Simulation summary

- amorphous Ga-Zn oxide (Ga:Zn = 5:1), Ga atom (neighbours O at 1.85, 1.88 and 1.93 Å; H at 1.64 Å; nearest metal Ga at 3.06 Å; 1.64 Å from the defect) at an O vacancy holding one H (charge +1; as H on metal; the missing O was bonded to 2 Ga and 1 Zn; nearest metals Ga at 1.9 Å, Ga at 2.0 Å, Ga at 3.2 Å, Ga at 3.3 Å and Zn at 3.5 Å): LAK ΔSCF on r2SCAN geometries (remark: not checked against measurements; a learned potential made the glass; without the cell's charged background, about 0.2 eV higher per unit of positive charge) core-level Ga 2p binding-energy shift (relative to its element's mean in the defect-free film) 0.07 eV
- gas-phase ion-pair formation e⁻ + ZnEt(NEtMe) → Zn(NEtMe)⁻ + C2H5⁺ + e⁻: PBE0-D3(BJ)//ωB97X-D3(BJ) (remark: not checked against measurements) thermochemical threshold energy at 0 K 9.74 eV
- monoclinic hafnium oxide, F–H complex (F_O–H_i), in its lowest form at each charge: DD-r2SCAN (remark: its two charges lie on unlike sites or axes; not checked against measurements) transition level above valence band (0/-2) 6.09 eV, pressure coefficient of the transition level's height above the valence band (0/-2) 21 meV/GPa, pressure coefficient of the transition level's depth below the conduction band (0/-2) -13 meV/GPa
- 0.25 ML O(hcp)/Ru(0001)-(2×2), surface Ru atom (bonded to 9 Ru, and to Cl and Ti of the adsorbate; 1.2 Å below the adsorbate-free surface's top heavy atom) beside intact adsorbed TiCl4, coverage 0.99 per nm²: RPBE ΔSCF on r2SCAN+rVV10 geometries (remark: its lab check passed, but had no case like this; partly dissociated, with a bond stretched by over 18%; at best metastable, as a reacted form is lower; a bond of the surface opens) core-level Ru 3d5/2 binding energy (from the Fermi level, calibrated to one measured line) 279.80 eV, core-level Ru 3d5/2 binding-energy shift (relative to the substrate's own line) -0.19 eV